{"compound": "La2LuSbO7", "space_group": "Imma, no. 74", "method": "r2SCAN", "V/N [Å3/atom]": 14.4}
{"compound": "HfZrCu4Al2", "space_group": "P-6m2, no. 187", "method": "r2SCAN", "V/N [Å3/atom]": 15.1}
{"compound": "K2BaNpF8", "space_group": "I-4m2, no. 119", "method": "r2SCAN+U", "V/N [Å3/atom]": 17.6}
{"compound": "BaLaPt10", "space_group": "Pmmm, no. 47", "method": "r2SCAN", "V/N [Å3/atom]": 19.0}
{"compound": "Zr5Co3", "space_group": "P63/mcm, no. 193", "method": "r2SCAN", "V/N [Å3/atom]": 17.9}
{"compound": "LaBiS", "space_group": "I4/mmm, no. 139", "method": "r2SCAN+rVV10", "V/N [Å3/atom]": 27.8}
{"compound": "SrPdIn", "space_group": "C2/m, no. 12", "method": "r2SCAN", "V/N [Å3/atom]": 26.6}
{"compound": "MgNi4Ge6", "space_group": "I-42m, no. 121", "method": "r2SCAN", "V/N [Å3/atom]": 15.2}
{"compound": "Y2Au3Zn6", "space_group": "P-62m, no. 189", "method": "r2SCAN", "V/N [Å3/atom]": 18.7}
{"compound": "Ca4PdAl3", "space_group": "Pmm2, no. 25", "method": "r2SCAN", "V/N [Å3/atom]": 27.0}
{"compound": "LaScNi2Si2", "space_group": "P-3m1, no. 164", "method": "r2SCAN", "V/N [Å3/atom]": 17.5}
{"compound": "Mg5PdAu2Sn2", "space_group": "P4/mbm, no. 127", "method": "r2SCAN", "V/N [Å3/atom]": 20.3}